According to ωB97X-D3(BJ), gaseous W(PF3) (name: (trifluorophosphine)tungsten) (remark: a ground state's spin is unsure) has a W-P distance of 2.232 Å.